First-principles data

| compound | case | method | remark | smallest-magnitude principal value of the ⁶⁹Ga hyperfine tensor [MHz] | ⁶⁹Ga A-tensor eigenvalue of intermediate magnitude [MHz] | principal value of A(⁶⁹Ga) with the greatest magnitude [MHz] |
|---|---|---|---|---|---|---|
| gallium mononitride | Ni incorporated on the Ga sublattice (Ni_Ga), charge 0, spin 3/2, about C3v symmetry, nucleus: Ga with 4 N at 1.94 to 1.95 Å, 3.18 Å from the atom with the most spin, mean of 6 alike | HSE06 | the isotropic part lacks core polarization | -0.85 | -2.87 | -4.00 |